diamond-cubic germanium, substitutional Co impurity, at the measured lattice, charge -2, spin 3/2, about Td symmetry, nucleus: Ge with 4 Ge at 2.44 to 2.46 Å, 10.11 Å from the atom with the most spin, mean of 12 alike by DD-PBE0 on HSE06 geometries → spin density integrated over the atom's Voronoi cell 0.007 electrons
diamond cubic Si (Fd-3m), Te on Si's site next to interstitial F, charge 0, spin 1/2, about C3v symmetry, nucleus: F with 1 Si at 1.72 Å, part of the defect, 6.02 Å from the atom with the most spin by r2SCAN on HSE06 geometries (remark: the cell is far too small for this state; sensitive to the k-mesh) → spin density integrated over the atom's Voronoi cell 0.002 electrons